| formula | case | theory | remark | result |
|---|---|---|---|---|
| pristine (100) surface of TiN | reaction Ru(EtCp)(dmpd) → Ru(EtCp)* + dmpd* (Ru(EtCp)(dmpd) = (2,4-dimethylpentadienyl)(ethylcyclopentadienyl)ruthenium) at a full inhibitor layer of butylphosphonic acid (bound by BuPO3H2 → PC4H10O3* + ½ H2; 5.6 per nm²), 1.78 nm² surface unit cell, gas-phase pressure of 10 Pa | transition-state theory on r2SCAN+rVV10 | not checked against measurements; a structure isn't fully relaxed; a surface atom is drawn up, over an unknown barrier; from a constrained structure, not a true saddle; its electronic state is in doubt; the final products' energy is unknown; with estimated vibrations | log10 of the net rate per site in s⁻¹, ignoring competing reactions (150 °C) -127.2; log10 of the net rate per site in s⁻¹, ignoring competing reactions (250 °C) -103.2; log10 of the net rate per site in s⁻¹, ignoring competing reactions (350 °C) -86.8 |
| amorphous Al2O3 surface with an OH density of 7.2 nm⁻² | reaction OH* + EtOH → OEt* + H2O (EtOH = ethanol), 1.11 nm² surface unit cell, gas-phase pressure of 10 Pa | transition-state theory on HSE06-D3(BJ)//r2SCAN+rVV10 | r2SCAN+rVV10 missed its lab check on sticking probabilities; one patch of a glass that a learned potential made; the slab has a lower form | log10 of the net rate per site in s⁻¹, ignoring competing reactions (150 °C) 1.6; log10 of the net rate per site in s⁻¹, ignoring competing reactions (250 °C) 1.3; log10 of the net rate per site in s⁻¹, ignoring competing reactions (350 °C) 1.1; log10 of the net rate per site in s⁻¹, ignoring competing reactions (450 °C) 0.9 |
| bare molybdenum(110) | reaction SiMe2(nOct)(NMe2) → SiMe2(nOct)* + NMe2* (SiMe2(nOct)(NMe2) = (dimethylamino)dimethyl(octyl)silane), 1.54 nm² surface unit cell, gas-phase pressure of 10 Pa | transition-state theory on rev-vdW-DF2//r2SCAN+rVV10 | this method missed its lab check on sticking probabilities; crowded by its periodic images; the product can fall back, so it assumes a further step that takes 1 s; with estimated vibrations | log10 of the net rate per site in s⁻¹, ignoring competing reactions (150 °C) 4.2; log10 of the net rate per site in s⁻¹, ignoring competing reactions (250 °C) 4.0; log10 of the net rate per site in s⁻¹, ignoring competing reactions (350 °C) 1.6; log10 of the net rate per site in s⁻¹, ignoring competing reactions (450 °C) -1.1 |
| amorphous Ta2O5 surface with an OH density of 4.7 nm⁻² | reaction Ru(tmm)(CO)3 → Ru(tmm)(CO)2* + CO (Ru(tmm)(CO)3 = tricarbonyl(trimethylenemethane)ruthenium) at a full inhibitor layer of acetic acid (bound by AcOH + OH* → C2H3O2* + H2O; 3.9 per nm²), less one molecule per cell,, 1.27 nm² surface unit cell, gas-phase pressure of 10 Pa | transition-state theory on rev-vdW-DF2//r2SCAN+rVV10 | not checked against measurements; from a constrained structure, not a true saddle; one patch of a glass that a learned potential made; other bonds change too; the slab has a lower form; with estimated vibrations | log10 of the net rate per site in s⁻¹, ignoring competing reactions (150 °C) -14.2; log10 of the net rate per site in s⁻¹, ignoring competing reactions (250 °C) -11.7; log10 of the net rate per site in s⁻¹, ignoring competing reactions (350 °C) -9.9 |
| bare ruthenium(0001) | reaction HfCp(NMe2)3 → Hf(C5H5)(NMe2)2* + NMe2* (HfCp(NMe2)3 = (cyclopentadienyl)tris(dimethylamido)hafnium) at a full inhibitor layer of pivalic acid (bound by tBuCOOH → C5H9O2* + ½ H2; 3.8 per nm²), less one molecule per cell,, 1.57 nm² surface unit cell, gas-phase pressure of 10 Pa | transition-state theory on optB88-vdW//r2SCAN+rVV10 | not checked against measurements; the inhibitors move aside, over an unknown barrier; the product can fall back, so it assumes a further step that takes 1 s; with estimated vibrations | log10 of the net rate per site in s⁻¹, ignoring competing reactions (150 °C) -22.3; log10 of the net rate per site in s⁻¹, ignoring competing reactions (250 °C) -22.0; log10 of the net rate per site in s⁻¹, ignoring competing reactions (350 °C) -21.7 |
| bare copper(111) | reaction RuCp2 → C10H9Ru* + H* (by C-H scission; RuCp2 = bis(cyclopentadienyl)ruthenium) at a full inhibitor layer of aniline (bound by aniline → C6H6N* + ½ H2; 5.4 per nm²), less one molecule per cell,, 1.48 nm² surface unit cell, gas-phase pressure of 10 Pa | transition-state theory on optB88-vdW//r2SCAN+rVV10 | not checked against measurements; a higher saddle may lie on the way; assumes that the H is carried off; with estimated vibrations | log10 of the net rate per site in s⁻¹, ignoring competing reactions (150 °C) -34.1; log10 of the net rate per site in s⁻¹, ignoring competing reactions (250 °C) -27.5; log10 of the net rate per site in s⁻¹, ignoring competing reactions (350 °C) -23.0 |
| amorphous HfO2 surface with an OH density of 6.7 nm⁻² | reaction C4H9S* + H2 → BuSH + H* at a full inhibitor layer of butanethiol (bound by BuSH + OH* → C4H9S* + H2O; 3.3 per nm²), 1.19 nm² surface unit cell, gas-phase pressure of 10 Pa | transition-state theory on rev-vdW-DF2//r2SCAN+rVV10 | r2SCAN+rVV10 missed its lab check on layers' densities and losses; one patch of a glass that a learned potential made | log10 of the net rate per site in s⁻¹, ignoring competing reactions (150 °C) -19.2; log10 of the net rate per site in s⁻¹, ignoring competing reactions (250 °C) -15.0; log10 of the net rate per site in s⁻¹, ignoring competing reactions (350 °C) -12.1; log10 of the net rate per site in s⁻¹, ignoring competing reactions (450 °C) -10.1 |
| bare tungsten(110) | reaction pyrrole → NC4H4* + H* (by N-H scission), 1.13 nm² surface unit cell, gas-phase pressure of 10 Pa | transition-state theory on r2SCAN+rVV10 | this method missed its lab check on sticking probabilities; assumes that the H is carried off; with estimated vibrations | log10 of the net rate per site in s⁻¹, ignoring competing reactions (150 °C) 4.0; log10 of the net rate per site in s⁻¹, ignoring competing reactions (250 °C) 4.4; log10 of the net rate per site in s⁻¹, ignoring competing reactions (350 °C) 4.4; log10 of the net rate per site in s⁻¹, ignoring competing reactions (450 °C) 4.4 |
| amorphous SiO2 surface with an OH density of 4.1 nm⁻² | reaction O-[C3H9Si]* + Ru(EtCp)2 → O-Ru(EtCp)* + [C3H9Si]EtCp (Ru(EtCp)2 = bis(ethylcyclopentadienyl)ruthenium) at a full inhibitor layer of (dimethylamino)trimethylsilane (bound by SiMe3(NMe2) + H* → SiC3H9* + C2H7N; 2.8 per nm²), less one molecule per cell,, 1.45 nm² surface unit cell, gas-phase pressure of 10 Pa | transition-state theory on rev-vdW-DF2//r2SCAN+rVV10 | not checked against measurements; a higher saddle may lie on the way; from a constrained structure, not a true saddle; one patch of a glass that a learned potential made; the separated products may be too high; the slab has a lower form; with estimated vibrations | log10 of the net rate per site in s⁻¹, ignoring competing reactions (150 °C) -43.5; log10 of the net rate per site in s⁻¹, ignoring competing reactions (250 °C) -35.9; log10 of the net rate per site in s⁻¹, ignoring competing reactions (350 °C) -30.6 |
| amorphous Si3N4 with 4.3 NH2 and 4.3 NH per nm² | reaction Mo(CO)6 → MoC6O6(NH2)* (in which the surface's Si-N bond parts, with what it took from the surface in brackets) at a full inhibitor layer of methanesulfonic acid (bound by MeSO3H + NH2* → CH3SO3* + NH3; 3.4 per nm²), 1.16 nm² cell, gas at 10 Pa | transition-state theory on r2SCAN+rVV10 | not checked against measurements; an unconfirmed saddle; its edge-sharing tetrahedra may be unusually reactive; one patch of a glass that a learned potential made; the product can fall back, so it assumes a further step that takes 1 s; the slab has a lower form; with estimated vibrations | log10 of the net rate per site in s⁻¹, ignoring competing reactions (150 °C) -21.5; log10 of the net rate per site in s⁻¹, ignoring competing reactions (250 °C) -17.5; log10 of the net rate per site in s⁻¹, ignoring competing reactions (350 °C) -15.3 |
| amorphous MoO3 with 4.1 OH/nm² (model of the native oxide on Mo) | reaction O-H* + MoCl5 → O-MoCl4* + HCl at a full inhibitor layer of 3-hexyne (bound by hexyne + H* → C6H11*; 2.7 per nm²), less one molecule per cell,, 1.46 nm² surface unit cell, gas-phase pressure of 10 Pa | transition-state theory on rev-vdW-DF2//r2SCAN+rVV10 | not checked against measurements; from a constrained structure, not a true saddle; one patch of a glass that a learned potential made; the constraint may raise the top; the products lie above the transition state; with estimated vibrations | log10 of the net rate per site in s⁻¹, ignoring competing reactions (250 °C) 1.2; log10 of the net rate per site in s⁻¹, ignoring competing reactions (400 °C) 1.2; log10 of the net rate per site in s⁻¹, ignoring competing reactions (550 °C) 1.0 |
| hydroxylated monoclinic ZrO2(-111), with 4.5 bridging OH per nm² | reaction [C4H9S]* + Ru(tmm)(CO)3 → [C4H9S]Ru(tmm)(CO)2* + CO (Ru(tmm)(CO)3 = tricarbonyl(trimethylenemethane)ruthenium) at a full inhibitor layer of butanethiol (bound by BuSH + OH* → C4H9S* + H2O; 3.0 per nm²), 1.33 nm² cell, gas at 10 Pa | transition-state theory on HSE06-D3(BJ)//r2SCAN+rVV10 | not checked against measurements; an unconfirmed saddle; with estimated vibrations | log10 of the net rate per site in s⁻¹, ignoring competing reactions (150 °C) -13.0; log10 of the net rate per site in s⁻¹, ignoring competing reactions (250 °C) -10.6; log10 of the net rate per site in s⁻¹, ignoring competing reactions (350 °C) -9.0 |